First-principles data

r²SCAN run on K3LiFeH6 (R-3m) finished: mean atomic volume = 15.5 Å3/atom
r²SCAN run on AlGeTe3 (R-3), temperature: 300, doping: 19 finished: hole Fermi-surface complexity factor (carrier density 10¹⁹ cm⁻³, T = 300 K) = 16.5, peak thermoelectric power factor (PF) for holes at 300 K with a constant relaxation time of 10 fs = 40.0 μW/(cm K²), (S²σ)_max for hole doping along the highest-PF axis (CRTA, τ = 10 fs, T = 300 K) = 51.7 μW/(cm K²), best-to-worst-axis S²σ ratio at 300 K, at the hole concentration that maximizes the best-axis S²σ = 3.1
r²SCAN+rVV10 run on BaLiP (P213) finished: mh* along the heaviest direction = 1.23 m₀, VB1–VB2 splitting at the VBM = 0.00 eV, minimum energy separation to the next conduction band for states near the CBM = 0.00 eV, minimum VB1–VB2 splitting over states near the VBM = 0.00 eV, p-type Fermi surface complexity factor Nv*K* = 6.2
r²SCAN run on AlBr6Cs2Li (Fm-3m) finished: ΔHf = -1.69 eV per atom
DD-r²SCANH with spin-orbit coupling run on zinc orthotellurate (R3) finished: DD-r2SCANH minimum direct gap minus fundamental gap = 0.04 eV
r²SCAN run on lead bromide (P-62m) finished: ion-clamped dielectric constant = 6.22
r²SCAN run on Ca3GeO (P-62c) finished: net magnetic moment μ = 0.00 μ_B/atom
r²SCAN run on La2O2Rh (I4/mmm) finished: ΔHf = -2.33 eV per atom
r²SCAN+rVV10 run on I2MgSb2Te3 (P-3m1) finished: mean atomic volume = 34.1 Å3/atom
GGA-PBE run on L12 Co3Ti finished: current spin polarisation (positive for majority spin) = -51 %, difference in squared plasma frequency (majority spin minus minority spin) = -11.1 eV²
r²SCAN run on C15 CaAl2 (Fd-3m) finished: Allen-Dynes logarithmic average frequency ωln calculated with the r2SCAN functional = 24.6 meV, λ⟨ω²⟩ (r2SCAN) = 234 meV², thermodynamic critical magnetic field at 0 K = 0 mT
r²SCAN+rVV10 run on C2La2N4O (C2/c) finished: theoretical density = 5.02 g/cm3, energy relative to competing phases = -19 meV/atom, energy of cohesion = 6.62 eV per atom